Simulation summary

- CoPd (C2/m), (100) surface, 4.4 Å film: DFT (PBE) magnetization M 1.2 μ_B/atom
- Ta<sub>2</sub>BP (#166), neutral point defect Vac<sub>Ta</sub>, 28-site supercell: r2SCAN+D3(BJ) mean density of states in a window of roughly ±0.4 eV centred on E<sub>F</sub> 0.349 states/eV per atom